Simulation summary

r2SCAN gives monoclinic Ga5Al2 (space group C2/c) an average Bader volume of Ga of 19.7 Å^3 and an average Bader volume of Al of 13.5 Å^3. r2SCAN+rVV10 gives orthorhombic Sr2IrC (space group Immm) an average Bader volume of Sr of 33.3 Å^3, an average Bader volume of Ir of 36.6 Å^3 and an average Bader volume of C of 13.8 Å^3. r2SCAN gives orthorhombic Cs3PdPb4 (space group Pmmn) an average Bader volume of Cs of 44.6 Å^3, an average Bader volume of Pd of 30.6 Å^3 and an average Bader volume of Pb of 47.2 Å^3. r2SCAN gives tetragonal Hf4ZrC4 (space group I4/m) an average Bader volume of Hf of 13.1 Å^3, an average Bader volume of Zr of 15.9 Å^3 and an average Bader volume of C of 14.5 Å^3. r2SCAN predicts that cubic CrMn2Zn (space group Fm-3m) has an average Bader volume of Cr of 14.2 Å^3, an average Bader volume of Mn of 13.8 Å^3 and an average Bader volume of Zn of 15.0 Å^3. r2SCAN+rVV10 predicts that monoclinic Rb2LiNp2S6 (space group C2/m) has an average Bader volume of Rb of 28.3 Å^3, an average Bader volume of Li of 4.2 Å^3, an average Bader volume of Np of 18.6 Å^3 and an average Bader volume of S of 33.5 Å^3. r2SCAN gives cubic Fr2RbGaF6 (space group Fm-3m) an average Bader volume of Fr of 38.0 Å^3, an average Bader volume of Rb of 23.6 Å^3, an average Bader volume of Ga of 6.5 Å^3 and an average Bader volume of F of 15.2 Å^3. r2SCAN predicts that orthorhombic Rb2Co3S4 (space group Ibam) has an average Bader volume of Rb of 26.4 Å^3, an average Bader volume of Co of 12.7 Å^3 and an average Bader volume of S of 28.6 Å^3. r2SCAN gives orthorhombic Ba2MgPt2 (space group Immm) an average Bader volume of Ba of 28.1 Å^3, an average Bader volume of Mg of 10.7 Å^3 and an average Bader volume of Pt of 35.3 Å^3. r2SCAN gives orthorhombic AgBi2RuO8 (space group Cmmm) an average Bader volume of Ag of 14.6 Å^3, an average Bader volume of Bi of 14.3 Å^3, an average Bader volume of Ru of 10.1 Å^3 and an average Bader volume of O of 12.9 Å^3. r2SCAN predicts that tetragonal Ta4Nb3Zn (space group P4/mmm) has an average Bader volume of Ta of 18.3 Å^3, an average Bader volume of Nb of 17.1 Å^3 and an average Bader volume of Zn of 15.4 Å^3. r2SCAN predicts that tetragonal CaPd2GeSi (space group P4/nmm) has an average Bader volume of Ca of 13.5 Å^3, an average Bader volume of Pd of 21.4 Å^3, an average Bader volume of Ge of 18.4 Å^3 and an average Bader volume of Si of 15.8 Å^3. r2SCAN gives cubic UPuNiPt (space group F-43m) an average Bader volume of U of 18.1 Å^3, an average Bader volume of Pu of 18.3 Å^3, an average Bader volume of Ni of 13.7 Å^3 and an average Bader volume of Pt of 20.7 Å^3. r2SCAN+rVV10 gives orthorhombic BaAuBi3 (space group Pmn21) an average Bader volume of Ba of 28.4 Å^3, an average Bader volume of Au of 29.0 Å^3 and an average Bader volume of Bi of 34.7 Å^3. r2SCAN+rVV10 predicts that tetragonal K2SCl4 (space group I4/mmm) has an average Bader volume of K of 20.6 Å^3, an average Bader volume of S of 23.6 Å^3 and an average Bader volume of Cl of 31.3 Å^3. r2SCAN predicts that Sc12NbC7 (space group R-3) has an average Bader volume of Sc of 13.4 Å^3, an average Bader volume of Nb of 12.0 Å^3 and an average Bader volume of C of 17.8 Å^3. r2SCAN predicts that cubic LiLuPtPb (space group F-43m) has an average Bader volume of Li of 3.6 Å^3, an average Bader volume of Lu of 15.7 Å^3, an average Bader volume of Pt of 28.5 Å^3 and an average Bader volume of Pb of 27.7 Å^3. r2SCAN+rVV10 gives monoclinic RaAgAmS3 (space group C2/m) an average Bader volume of Ag of 21.6 Å^3, an average Bader volume of Ra of 29.6 Å^3, an average Bader volume of Am of 20.2 Å^3 and an average Bader volume of S of 28.0 Å^3. r2SCAN predicts that orthorhombic NaRhUSe3 (space group Cmcm) has an average Bader volume of Na of 10.1 Å^3, an average Bader volume of Rh of 19.3 Å^3, an average Bader volume of U of 19.4 Å^3 and an average Bader volume of Se of 30.8 Å^3. r2SCAN gives cubic PdAuZnAl (space group F-43m) an average Bader volume of Pd of 19.0 Å^3, an average Bader volume of Au of 22.4 Å^3, an average Bader volume of Zn of 11.1 Å^3 and an average Bader volume of Al of 6.8 Å^3. r2SCAN gives monoclinic La2Ru2Al3 (space group C2/m) an average Bader volume of La of 23.2 Å^3, an average Bader volume of Ru of 30.3 Å^3 and an average Bader volume of Al of 12.8 Å^3. r2SCAN gives orthorhombic RuAsP (space group Pmn21) an average Bader volume of Ru of 14.8 Å^3, an average Bader volume of As of 16.9 Å^3 and an average Bader volume of P of 15.3 Å^3. r2SCAN+rVV10 gives triclinic C26H20N2O8 (space group P-1) an average Bader volume of C of 9.5 Å^3, an average Bader volume of H of 5.2 Å^3, an average Bader volume of O of 17.2 Å^3 and an average Bader volume of N of 13.9 Å^3. r2SCAN predicts that monoclinic Mg2AsH (space group P21/m) has an average Bader volume of Mg of 7.2 Å^3, an average Bader volume of As of 50.7 Å^3 and an average Bader volume of H of 19.2 Å^3.